Task: estimate the PBEsol ΔSCF on r²SCAN geometries result for Si on In's site next to a vacancy of Ga in CuAu-I ordered InGaAs2 (P-4m2) (In and Ga in alternate (001) planes (the real alloy is mostly random), charge -2, atom: As with 1 Ga at 2.43 Å and 2 In at 2.59 to 2.60 Å, 2.2 Å from the defect) (remark: such values missed their lab check; one k-point can split like atoms by about 0.3 eV).
Answer: binding-energy shift of the As 3d photoemission peak from its position in the defect-free material -0.93 eV

Q: What does HSE06 ΔSCF on r²SCAN geometries give for C on As's site next to a vacancy of As in zinc-blende AlAs (F-43m) (charge +2, atom: As with 4 Al at 2.39 to 2.50 Å, 4.1 Å from the defect) (remark: such values missed their lab check; one k-point can split like atoms by about 0.3 eV)?
A: The binding-energy shift of the As 3d photoemission peak from its position in the defect-free material is 0.78 eV.

Q: What does r²SCAN ΔSCF give for N on As's site next to a vacancy of As in zinc-blende GaAs (F-43m) (charge +3, atom: As with 4 Ga at 2.45 to 2.51 Å, 3.9 Å from the defect) (remark: such values missed their lab check; one k-point can split like atoms by about 0.3 eV)?
A: The binding-energy shift of the As 3d photoemission peak from its position in the defect-free material is 0.78 eV, the As 3d BE shift due to initial-state effects, relative to the perfect lattice is 0.82 eV and the screening contribution to the As 3d binding-energy shift with respect to the pristine crystal is -0.04 eV.